DFT results

Within r2SCAN+U, FeMg₆O₈ (Fm3̄m, cubic) is found to have a first-order pressure coefficient of the electronic gap of 9.5 meV/GPa, a calculated band gap volume deformation potential of -1.45 eV, a calculated derivative of the smallest direct gap with respect to ln V of -1.45 eV, a slope of ln(magnetic moment) vs. ln(volume) of 0.40 and a bulk modulus of 153 GPa.